| Compound | Symmetry | System | Method | Remark | Result |
|---|---|---|---|---|---|
| amorphous 1:2:1 indium-gallium-zinc oxide | - | Ga atom (bonded to 5 O; 2.44 Å from the defect) at an O vacancy (charge +2; the missing O was bonded to 1 In and 2 Ga; nearest metals In at 2.4 Å, Ga at 2.4 Å, Zn at 2.7 Å, Zn at 2.8 Å and Zn at 3.0 Å) | LAK on r2SCAN geometries | such values missed their lab check; a learned potential made the glass | ⁷¹Ga quadrupole coupling constant (C_Q) -37.6 MHz |
| HfO2 (hafnium oxide) | Pca21 | titanium-silicon pair (Ti_Hf–Si_Hf), charge +1, spin 1/2, about C1 symmetry, nucleus: Hf with 7 O at 2.00 to 2.47 Å, 2.47 Å from the atom with the most spin | PBEsol on HSE06 geometries | a lower, rearranged state exists; the electron may be partly the host's own; the isotropic part lacks core polarization | ¹⁷⁷Hf Fermi contact hyperfine interaction -4.48 MHz; ¹⁷⁷Hf anisotropic hyperfine parameter b (A∥ = a + 2b) -0.14 MHz |